DFT results

compound  symmetry  system  functional  computed smallest valence-to-conduction band gap at the same k-point [eV]
Ta3NbO10  Pm  +3% shear strain between [100] and [001]  HSE06@PBE  4.676